First-principles data

At the r2SCAN+SOC level, electrons in CdIn₄As₄Se (R3m, no. 160) (remark: The undoped crystal's own electrons and holes change the coefficient by 10 μV/K or more up to 10¹⁸ per cm³ at 600 K and up to 10¹⁸ at 900 K, and the second set's often at heavier doping and lower temperature too. Those values hang on the gap, and on giving electrons and holes the same relaxation time. r2SCAN usually makes a gap too narrow. HSE06 gives these bands a gap of 0.35 eV) shows a Seebeck coefficient at 900 K and a carrier concentration of 1e+18 cm⁻³ of -107 μV/K and a Seebeck coefficient at 900 K and a carrier concentration of 1e+19 cm⁻³ of -99 μV/K. At the r2SCAN+SOC level, electrons in CsAu₃Se₂ (P3̄m1, no. 164) shows a Seebeck coefficient at 600 K and a carrier concentration of 1e+18 cm⁻³ of -621 μV/K, a Seebeck coefficient at 600 K and a carrier concentration of 1e+19 cm⁻³ of -423 μV/K, a Seebeck coefficient at 600 K and a carrier concentration of 1e+20 cm⁻³ of -235 μV/K and a Seebeck coefficient at 600 K and a carrier concentration of 1e+21 cm⁻³ of -93 μV/K. According to DFT (r2SCAN), Cu₂CdSiSe₂S₂ (Fmm2, no. 42) has a calculated Eg of 1.10 eV. At the DFT (r2SCAN) level, HfBe5 (P6/mmm) shows a mean phonon frequency ⟨ω⟩ for Hf atoms of 127 cm-1 and a mean phonon frequency ⟨ω⟩ for Be atoms of 517 cm-1. According to DFT (r2SCAN), Sr2SmSbO6 (P21/c) has an optical dielectric constant of 3.76, a lattice contribution to the permittivity ε_latt of 13.3, a refractive index of 1.94, a birefringence of 0.011, a normal-incidence reflectance below the band gap of 0.102 and an electronic contribution to the polarizability of 16.6 Å³ per formula unit. At the DFT (r2SCAN) level, FeAsP (P21/c) shows a phonon free energy at 50 K of 52 meV per atom, a phonon free energy at 100 K of 51 meV per atom, a phonon free energy at 200 K of 42 meV per atom, a phonon free energy at 298 K of 25 meV per atom, a phonon free energy at 600 K of -68 meV per atom and a phonon free energy at 1000 K of -249 meV per atom. At the DFT (r2SCAN) level, Ca₂ZnN₂ (I4/mmm, no. 139) shows a dE_g/dT at 300 K of -0.19 meV/K, a band gap ZPR of -192 meV, a ΔEg at 300 K relative to the static-lattice gap of -217 meV, a ΔEg (0 K → 300 K) of -25 meV and a mean ε∞ of 5.70. At the r2SCAN+rVV10 and r2SCAN level, rubidium germanium tribromide (RbGeBr₃) (Pna2₁, no. 33) (remark: signs depend on the cell's orientation) shows a piezo constant e15 of -0.15 C/m², a piezo constant e24 of -0.09 C/m², a piezo constant e31 of -0.09 C/m², a piezo constant e32 of -0.08 C/m² and a piezo constant e33 of -0.36 C/m². At the DFT (r2SCAN) level, the O 1s core level of CsNaSnO3 (Cmcm) (reference: IrO2, in space group 136) shows a BE relative to the VBM of 528.28 eV, a shift in binding energy of -1.72 eV, a core-level shift excluding final-state screening of -3.36 eV and a core-hole screening contribution to the binding energy shift of 1.64 eV. According to DFT (r2SCAN), ScGa₇N₈ (Cm, no. 8) has an electron Fröhlich coupling constant of 0.466, an electron polaron binding energy of 42 meV, a polaron-renormalized electron effective mass of 0.23 mₑ, a Fröhlich coupling constant α for holes of 1.34, a hole polaron binding energy of 122 meV and a polaron effective mass mp* (holes) of 2.4 mₑ. According to r2SCAN+SOC, holes in BaAgNbS₄ (P2₁/m, no. 11) has a (PF/τ)_max (300 K) of 11 ×10¹⁰ W/(m K² s), a (PF/τ)_max (600 K) of 26 ×10¹⁰ W/(m K² s) and a (PF/τ)_max (900 K) of 33 ×10¹⁰ W/(m K² s). At the r2SCAN and r2SCAN+rVV10 level, SrYCuTe₃ (Cmcm, no. 63) shows a static relative permittivity of 16.3. According to r2SCAN+U, ZnNiGeO₄ (P4₁22, no. 91) has a 298 K rms displacement ⟨u_c²⟩^(1/2) of zinc atoms of 0.072 Å, an rms displacement of Zn perpendicular to c at 298 K of 0.069 Å, a 298 K rms displacement ⟨u_c²⟩^(1/2) of nickel atoms of 0.064 Å, an rms displacement of Ni perpendicular to c at 298 K of 0.062 Å, a 298 K rms displacement ⟨u_c²⟩^(1/2) of germanium atoms of 0.057 Å and an rms displacement of Ge perpendicular to c at 298 K of 0.056 Å. At the DFT (r2SCAN) level, La₃O₃S (R3̄, no. 148) (remark: without LO-TO splitting) shows a maximum zone-center phonon frequency (no LO-TO splitting) of 443 cm-1. At the DFT (r2SCAN) level, MgZn₃Se₄ (I4̄2m, no. 121) shows a max. phonon frequency of 315 cm-1, a highest Γ-point LO phonon wavenumber of 315 cm-1, an average phonon wavenumber of 163 cm-1, a Debye temperature from the mean phonon frequency of 313 K, a largest phonon band gap of 51 cm-1 and a ZPVE of 30.3 meV per atom. At the r2SCAN+rVV10 level, RbCdAuS2 (Pcca) (at 300 K) shows a κL along a in a single 100 nm grain of 0.47 W/(m K), an intragranular κ_lat along the b axis (grain size 100 nm) of 0.60 W/(m K) and an intragrain lattice thermal conductivity along c for a grain size of 100 nm of 0.51 W/(m K).